DFT results

1. Rb₄VS₄ (P4₂/nmc): r2SCAN+rVV10 Curie temperature 3.1 K, mean field temperature 4.1 K, Curie Weiss temperature 4.1 K, magnon bandwidth 4.2 meV, spin wave stiffness 18 meV Å², exchange stiffness 0.02 pJ/m
2. PdTcF₆ (R3̄): DFT (r2SCAN) Curie temperature 285 K, mean field temperature 404 K, Curie Weiss temperature -404 K, magnon bandwidth 106 meV, spin wave stiffness 896 meV Å², exchange stiffness 3.3 pJ/m
3. YCrS₃ (Pnma): DFT (r2SCAN) Curie temperature 26 K, mean field temperature 40 K, Curie Weiss temperature 40 K, magnon bandwidth 11 meV, spin wave stiffness 29 meV Å², exchange stiffness 0.37 pJ/m
4. CuV₂Se₄ (Pm): DFT (r2SCAN) Curie temperature 410 K, mean field temperature 729 K, Curie Weiss temperature 725 K, magnon bandwidth 441 meV